Simulation summary

O9Pb2V3 (P1, No. 1) by r2SCAN+U → electron effective mass along b 1.4 m0
orthoferrite YbFeO3 (Pnma) by r2SCAN+U → electron effective mass along the a axis 42 m0
CaK2Te4Th (P2/m, No. 10) by r2SCAN+rVV10 → electron effective mass along b 0.43 m0, effective mass of electrons in the [101] direction 0.66 m0, effective mass of electrons at an angle of 3° to [10−1] 5.7 m0
AuCs2I4 (P4/mmm, No. 123) by r2SCAN+rVV10 → mn* parallel to the (001) plane 0.76 m0, me*[001] 19 m0
As2Br9Fr3 (P-3m1, No. 164) by r2SCAN+rVV10 → mn* parallel to the (001) plane 0.37 m0, me*[001] 0.47 m0
CdCeRbTe3 (Cmcm, No. 63) by r2SCAN+rVV10 → electron effective mass along the a axis 12 m0, me*[001] 21 m0
Se5Sn4Sr (Immm, No. 71) by r2SCAN+rVV10 → electron effective mass along b 0.082 m0, electron effective mass along the a axis 0.44 m0, me*[001] 0.44 m0
AgNaSe3Zr (P2_1/m, No. 11) by DFT (r2SCAN) → electron effective mass along b 0.41 m0, conduction-band effective mass at 4° from the a axis 0.70 m0, electron effective mass me* at 4° from the (001) normal 3.8 m0
SSeSn (P6_3mc, No. 186) by r2SCAN+rVV10 → mn* parallel to the (001) plane 0.31 m0, me*[001] 0.47 m0
NiP2Rb2 (Cmcm, No. 63) by r2SCAN+rVV10 → electron effective mass along the a axis 0.66 m0, me*[001] 1.4 m0, electron effective mass along b 2.0 m0
As3LaMg3 (Pnma, No. 62) by DFT (r2SCAN) → electron effective mass along b 0.26 m0, me*[001] 0.36 m0, electron effective mass along the a axis 1.8 m0
Cl8CsHg2Mn (P-1, No. 2) by r2SCAN+U+rVV10 → me* at 2° from c 2.4 m0, effective mass of electrons at an angle of 16° to [110] 28 m0
C17H13NO3 (P-1) by r2SCAN+rVV10 → effective mass of electrons at an angle of 11° to [011] 1.9 m0, effective mass of electrons at an angle of 6° to [01−1] 6.1 m0, effective electron mass at 9° to the a* axis 13 m0
BaCaI4 (P2/m, No. 10) by r2SCAN+rVV10 → electron effective mass along b 0.55 m0, me*[001] 0.56 m0, electron effective mass along the a axis 1.5 m0
C6H16Br2GeP2 (C2/c) by r2SCAN+rVV10 → effective electron mass at 22° to the a* axis 0.99 m0, effective mass of electrons at an angle of 8° to [10−1] 1.2 m0, electron effective mass along b 1.6 m0
C10H12O4 (P2_1/c, No. 14) by r2SCAN+rVV10 → electron effective mass along b 16 m0
As2Cl9Cs2Rb (P-3m1, No. 164) by r2SCAN+rVV10 → mn* parallel to the (001) plane 0.57 m0, me*[001] 0.60 m0
CoGeSr (Pnma, No. 62) by DFT (r2SCAN) → electron effective mass along the a axis 1.4 m0, me*[001] 1.5 m0, electron effective mass along b 1.9 m0
NiO6V2 (P4_2/mnm, No. 136) by r2SCAN+U → mn* parallel to the (001) plane 2.6 m0, me*[001] 1.0 m0
BrKS6 (P-1, No. 2) by r2SCAN+rVV10 → conduction-band effective mass at 6° from the a axis 0.55 m0, effective mass of electrons at an angle of 16° to [111] 2.3 m0, electron effective mass at 30° from the b axis 5.5 m0
BrF2LiPb (Cmcm, No. 63) by DFT (r2SCAN) → me*[001] 0.64 m0, electron effective mass along the a axis 1.0 m0, electron effective mass along b 1.9 m0
CrS2 (R3m, No. 160) by r2SCAN+rVV10 → mn* parallel to the (001) plane 3.1 m0, me*[001] 8.4 m0
C16H16N4OS (P-1, No. 2) by r2SCAN+rVV10 → conduction-band effective mass at 4° from the a axis 3.6 m0, electron effective mass at 6° from the b axis 5.7 m0, electron effective mass me* at 5° from the (001) normal 45 m0
Ca3Cu2O5 (Immm) by DFT (r2SCAN) → electron effective mass along b 1.8 m0, me*[001] 8.6 m0, electron effective mass along the a axis 18 m0